{"compound": "RbAgTe", "space_group": "P4/nmm", "method": "PET-OMAD-S (machine-learned potential)", "volume [Å³/atom]": 31.5}
{"compound": "Li2MgZrSe4", "space_group": "P2/m", "method": "PBEsol", "volume [Å³/atom]": 20.0}